DFT results

Task: estimate the MACE-MPA-0+D3(BJ) (machine-learned potential) result for Tl4Sr2BaO9 (space group R32).
Answer: minimum optical phonon frequency ω_min at the Γ point (imaginary modes negative) -55.74 cm-1

Q: What does DFT (PBEsol) give for InBa2O3Cl (space group P4/nmm)?
A: The minimum optical phonon frequency ω_min at the Γ point (imaginary modes negative) is 38.96 cm-1, the orientationally averaged electronic relative permittivity εr,∞ is 4.234, the orientationally averaged refractive index in the long-wavelength limit is 2.058 and the optical birefringence (extraordinary minus ordinary) is -0.018.